When DyZnPO in R-3m (at 300 K) is calculated with r2SCAN, the κ_L along a is 9.2 W/mK, the κ_L along b is 9.2 W/mK and the lattice thermal conductivity along the c axis is 5.1 W/mK.
When LaBiAl2O6 in Imm2 (T/K = 600) is calculated with r2SCAN, the κ_L along a is 2.8 W/mK, the κ_L along b is 2.6 W/mK and the lattice thermal conductivity along the c axis is 2.6 W/mK.
When LuYO2(O2) in Cm (T/K = 300) is calculated with r2SCAN, the lattice thermal conductivity is 16 W/mK, the lattice thermal conductivity without isotope scattering is 16 W/mK, the polycrystalline lattice thermal conductivity (100 nm grain size) is 9.2 W/mK, the thermal diffusivity of the lattice is 6.0 mm²/s, the C_V per unit volume is 2.61 MJ/(m³ K) and the mode-heat-capacity-weighted average anharmonic linewidth as a percentage of frequency is 1.2.
We ran r2SCAN+rVV10 on BiAuO2 in P21/m (T/K = 300) and found that its lattice thermal conductivity is 5.0 W/mK, its lattice thermal conductivity without isotope scattering is 5.0 W/mK, its polycrystalline lattice thermal conductivity (100 nm grain size) is 3.3 W/mK, its thermal diffusivity of the lattice is 2.4 mm²/s, its C_V per unit volume is 2.07 MJ/(m³ K) and its mode-heat-capacity-weighted average anharmonic linewidth as a percentage of frequency is 2.8.